Computed values

| Crystal | Symmetry | System | Functional | Result |
|---|---|---|---|---|
| ZnAl4Sb4S | R3m | +1.12% shear strain between [0001] and [1-100] | r2SCAN | total energy per atom referenced to zero strain 0.297 meV/atom; tangential stress 0.306 GPa |
| orthorhombic BeSiN2 | Pna21 | -1.6% biaxial strain in the (001) plane | PET-OMat-S (machine-learned potential) | total energy per atom referenced to zero strain 8.271 meV/atom; avg. in-plane stress (+ = tension) -9.982 GPa |
| ferroelectric lithium niobate | R3c | +1% biaxial strain in the (11-20) plane, other dimensions held | PET-OMat-S (machine-learned potential) | total energy per atom referenced to zero strain 1.608 meV/atom; avg. in-plane stress (+ = tension) 2.332 GPa |
| Pb2AlTaO6 | Fm-3m | -3% biaxial strain in the (001) plane, other dimensions held | r2SCAN | total energy per atom referenced to zero strain 34.38 meV/atom; avg. in-plane stress (+ = tension) -16.00 GPa |
| Al$_2$In$_3$P$_2$Sb$_3$ | R3m | +3% biaxial strain in the (0001) plane, other dimensions held | r2SCAN | total energy per atom referenced to zero strain 20.70 meV/atom; avg. in-plane stress (+ = tension) 3.563 GPa |
| magnesium oxide | P4$_2$/mnm | -1.5% uniaxial strain along [110], other dimensions held | SCAN+rVV10 | total energy per atom referenced to zero strain 2.072 meV/atom; longitudinal stress in uniaxial tension (+) or compression (−) -2.907 GPa |
| TlCaSbBr$_2$Cl$_4$ | C2 | +1.5% uniaxial strain along [001] | MACE-MPA-0 (machine-learned potential) | total energy per atom referenced to zero strain 0.251 meV/atom; longitudinal stress in uniaxial tension (+) or compression (−) 0.149 GPa |
| ilmenite-type ZnTiO3 | R-3 | +2.25% uniaxial strain along [0001], other dimensions held | r2SCAN | total energy per atom referenced to zero strain 4.292 meV/atom; longitudinal stress in uniaxial tension (+) or compression (−) 5.855 GPa |
| Al$_4$Ga$_4$TeSe$_7$ | P3m1 | -1% uniaxial strain along [11-20] | r²SCAN+D3(BJ) | total energy per atom referenced to zero strain 0.741 meV/atom; longitudinal stress in uniaxial tension (+) or compression (−) -0.942 GPa |
| weberite-type TaLa$_3$O$_7$ | - | -0.5% uniaxial strain along [100] | PBEsol | total energy per atom referenced to zero strain 0.201 meV/atom; longitudinal stress in uniaxial tension (+) or compression (−) -0.873 GPa |
| tetraarsenic triselenide | R$\bar{3}$m | +1.5% uniaxial strain along [1-100] | rev-vdW-DF2 | total energy per atom referenced to zero strain 1.113 meV/atom; longitudinal stress in uniaxial tension (+) or compression (−) 1.107 GPa |
| spinel magnesium orthogermanate | - | +3.6% uniaxial strain along [001], other dimensions held | r2SCAN | total energy per atom referenced to zero strain 10.63 meV/atom; longitudinal stress in uniaxial tension (+) or compression (−) 9.649 GPa |
| tin sesquioxide | P2$_1$/c | -1.5% biaxial strain in the (001) plane | r²SCAN+D3(BJ) | total energy per atom referenced to zero strain 4.427 meV/atom; avg. in-plane stress (+ = tension) -3.457 GPa |
| gallium nitride | - | +1.2% uniaxial strain along [1-100] | PET-OMat-S (machine-learned potential) | total energy per atom referenced to zero strain 1.581 meV/atom; longitudinal stress in uniaxial tension (+) or compression (−) 3.607 GPa |
| Zn$_2$MgO$_3$ | I4/mmm | -0.8% biaxial strain in the (001) plane | MS-B86bl | total energy per atom referenced to zero strain 0.522 meV/atom; avg. in-plane stress (+ = tension) -1.921 GPa |
| In7PAs6 | R3m | +1% uniaxial strain along [11-20] | SevenNet-0+D3(BJ) (machine-learned potential) | total energy per atom referenced to zero strain 0.464 meV/atom; longitudinal stress in uniaxial tension (+) or compression (−) 0.524 GPa |